Formula; Space group; System; Theory; Remark; Result
HfZrO4; Pc; W on Hf's site next to Y on Hf's site, polar orthorhombic phase, Hf and Zr in alternate (001) planes, charge +1; DFT-r2SCAN; such values missed their lab check, which had only other elements; Zr 3d binding energy shift relative to defect-free bulk in the initial-state approximation (single atom 3.1 Å from the defect centre) 0.24 eV
monoclinic O2Zr; P21/c, no. 14; Y-Cl pair (YZr–ClO), charge 0, on the O site with 3 Zr at 2.05 to 2.16 Å; DFT-r2SCAN; such values missed their lab check, which had only other elements; "Zr 3d binding energy shift relative to defect-free bulk in the initial-state approximation (single atom 2.8 Å from the defect centre) 0.02 eV; Zr 3d binding energy shift relative to defect-free bulk in the initial-state approximation (single atom 2.9 Å from the defect centre) 0.09 eV"
zircon-type O4SiZr; -; zirconium–oxygen divacancy (VZr–VO), charge 0; DFT-r2SCAN; such values missed their lab check, which had only other elements; "Zr 3d binding energy shift relative to defect-free bulk in the initial-state approximation (single atom 3.0 Å from the defect centre) -0.09 eV; Zr 3d binding energy shift relative to defect-free bulk in the initial-state approximation (single atom 3.6 Å from the defect centre) -0.73 eV; Zr 3d binding energy shift relative to defect-free bulk in the initial-state approximation (single atom 3.7 Å from the defect centre) -0.40 eV"